With MACE-MPA-0 (machine-learned potential), we obtain for Sn5Se6 (space group C2/m) an average volume per atom of 28.1 Å3/atom.